First-principles data

Formula & Symmetry & Theory & Result \\
\hline
Ga2CrMoO6 & C2/c & r²SCAN+U shifted to the HSE06 gap & refractive index at long wavelengths 2.06; electronic permittivity 4.23; refractive index at 589 nm 2.12; birefringence at long wavelengths 0.082; birefringence at 589 nm 0.091; Abbe number 23 \\
Cs3Tl3CaCl8 & R-3m & r²SCAN+rVV10 shifted to the HSE06 gap & refractive index at long wavelengths 1.72; electronic permittivity 2.97; refractive index at 589 nm 1.76; birefringence at long wavelengths 0.015; birefringence at 589 nm 0.017; Abbe number 29 \\
Sb2TeS2 & C2/m & r²SCAN+rVV10 shifted to the HSE06 gap & refractive index at long wavelengths 3.63; electronic permittivity 13.2; refractive index at 589 nm 4.37; birefringence at long wavelengths 1.007; birefringence at 589 nm 1.536; onset of direct absorption at 1 per μm 0.94 eV \\
ScAlF6 & R-3 & r²SCAN shifted to the HSE06 gap & refractive index at long wavelengths 1.41; electronic permittivity 1.98; refractive index at 589 nm 1.41; birefringence at long wavelengths 0.000; birefringence at 589 nm 0.000; Abbe number 96 \\
Ra3Fe2CmO9 & P-3m1 & r²SCAN+U shifted to the HSE06 gap & refractive index at long wavelengths 2.95; electronic permittivity 8.70; refractive index at 589 nm 3.51; birefringence at long wavelengths 0.011; birefringence at 589 nm 0.667; onset of direct absorption at 1 per μm 1.30 eV \\
Y2AgAuO4 & P-6m2 & r²SCAN shifted to the HSE06 gap & refractive index at long wavelengths 2.17; electronic permittivity 4.73; refractive index at 589 nm 2.27; birefringence at long wavelengths 0.103; birefringence at 589 nm 0.149; Abbe number 15 \\
NaTaSb2O8 & Cmmm & r²SCAN shifted to the HSE06 gap & refractive index at long wavelengths 1.99; electronic permittivity 3.96; refractive index at 589 nm 2.04; birefringence at long wavelengths 0.163; birefringence at 589 nm 0.181; Abbe number 30 \\
RbTl2Ni2F7 & I4/mmm & r²SCAN+U shifted to the HSE06 gap & refractive index at long wavelengths 1.76; electronic permittivity 3.11; refractive index at 589 nm 1.80; birefringence at long wavelengths 0.012; birefringence at 589 nm 0.015; Abbe number 32 \\
CsTlCuCl6 & C2 & r²SCAN+rVV10 shifted to the HSE06 gap & refractive index at long wavelengths 1.74; electronic permittivity 3.02; refractive index at 589 nm 1.78; birefringence at long wavelengths 0.103; birefringence at 589 nm 0.123; Abbe number 24 \\
NpHI6 & C2/m & r²SCAN+rVV10 shifted to the HSE06 gap & refractive index at long wavelengths 2.73; electronic permittivity 7.43; refractive index at 589 nm 2.20; birefringence at long wavelengths 0.687; birefringence at 589 nm 0.247; onset of direct absorption at 1 per μm 0.61 eV \\
FeIn2Se4 & I-42m & r²SCAN+rVV10 shifted to the HSE06 gap & refractive index at long wavelengths 2.51; electronic permittivity 6.28; refractive index at 589 nm 2.74; birefringence at long wavelengths 0.066; birefringence at 589 nm 0.094; onset of direct absorption at 1 per μm 2.23 eV \\
BaYGa3O7 & Cmm2 & r²SCAN shifted to the HSE06 gap & refractive index at long wavelengths 1.80; electronic permittivity 3.25; refractive index at 589 nm 1.83; birefringence at long wavelengths 0.031; birefringence at 589 nm 0.032; Abbe number 44 \\
Li4PbPtO6 & C2 & r²SCAN shifted to the HSE06 gap & refractive index at long wavelengths 2.18; electronic permittivity 4.74; refractive index at 589 nm 2.27; birefringence at long wavelengths 0.164; birefringence at 589 nm 0.204; Abbe number 16 \\
Ra4SrH10 & R-3m & r²SCAN shifted to the HSE06 gap & refractive index at long wavelengths 1.82; electronic permittivity 3.32; refractive index at 589 nm 1.90; birefringence at long wavelengths 0.001; birefringence at 589 nm 0.002; onset of direct absorption at 1 per μm 2.89 eV \\
Ra2InO3F & P4/nmm & r²SCAN shifted to the HSE06 gap & refractive index at long wavelengths 1.90; electronic permittivity 3.61; refractive index at 589 nm 1.94; birefringence at long wavelengths 0.011; birefringence at 589 nm 0.015; Abbe number 31 \\
PbHF3 & P21/m & r²SCAN shifted to the HSE06 gap & refractive index at long wavelengths 1.73; electronic permittivity 3.01; refractive index at 589 nm 1.76; birefringence at long wavelengths 0.057; birefringence at 589 nm 0.059; Abbe number 43 \\